{"formula": "orthorhombic K3Ta2NbO9", "sg": "Cmmm", "case": "neutral potassium vacancy (site 1 of 2), 30-atom cell", "xc": "DFT-HSE06", "calculated widest gap near the Fermi level [eV]": 3.240, "calculated gap between filled and empty levels [eV]": 0.000}